Computed values

Task: estimate the DFT-r2SCAN result for orthorhombic As1 Na1 O9 W2 in P2$_1$2$_1$2$_1$, No. 19.
Answer: As quadrupolar coupling constant C$_Q$ (absolute value) 40.8 MHz and position of the highest-frequency peak in the arsenic NQR spectrum 22.3 MHz

Task: estimate the r2SCAN+rVV10 result for rhombohedral Cl6 Ge1 Tl2 Zn1 in R$\bar{3}$, No. 148.
Answer: E(VB) − E(VB−1) 1.15 eV